crystal, space group, functional, formation energy [eV/atom]
HfVO4, P2/c, r²SCANh, -3.26